Computed values

We ran MACE-MPA-0 (machine-learned potential) on Pt$_2$CoNiGe$_2$ (P$\bar{4}$m2, #115) and found that its volume is 14 Å³ per atom.

When Sc$_2$Cr$_2$CSi$_2$ (C2/m, #12) is calculated with SevenNet-l3i5 (machine-learned potential) (remark: doubtful: it relaxed to a cell whose proportions differ from the given one's by over 8%), the volume is 14 Å³ per atom.

When MoSTe (Imma, #74) is calculated with MACE-MPA-0 (machine-learned potential), the volume is 21 Å³ per atom.

We ran r²SCAN on La$_2$Pd$_2$Cd (P4/mbm, #127) and found that its volume is 25 Å³ per atom.